scalar-relativistic Hartree-Fock predicts that a neutral Ge atom interacting with a neutral As atom in vacuum (head-on approach along the lowest potential curve found, at the stated c.m. energy) (remark: not checked against measurements) has a distance of closest approach r0 at E = 1000 eV of 0.589 Å and a distance of closest approach r0 at E = 3000 eV of 0.4097 Å. HSE06 on r²SCAN+rVV10 geometries gives a Pbcn HfO2 (100) slab in vacuum (6 cation layers) (clean slab, indexed to a 4.9 × 5.7 × 5.2 Å bulk cell) (remark: not checked against measurements) a specific surface energy (mean of both faces) of 1.9 J m⁻², a ΔE vs. bulk monoclinic (P21/c) of 665.2 meV per cation, a bulk energy difference ΔE, parent phase minus monoclinic (P21/c) phase of 65.5 meV per cation and an unsigned vacuum potential jump ΔV_vac between opposite faces of 0.00 eV. r²SCAN with a full core hole predicts that the mean spectrum of 32 random O atoms in amorphous In-Ga-Zn oxide (In:Ga:Zn = 2:1:2) (defect-free, 1 eV broadening, energy scale calibrated to ZnO's measured peak) (remark: not checked against measurements; a learned potential made the glass) has a peak photoabsorption cross section in the single-peaked O K-edge spectrum of 0.94 Mb. r²SCAN-D4/SMD//B3LYP-D4 with no outer waters predicts that the aqueous complexation reaction [In(H2O)6]³⁺ + C3H6NO2⁻ = [In(C3H6NO2)(H2O)4]²⁺ + 2 H2O (ligand, in any protonation state: L-alaninate) (remark: the same calculation in ωB97M-V/SMD missed its lab check; the method's mean absolute error on like measurements is 8.8 log units) has a log10 of the stability constant at 25 °C of 19.2.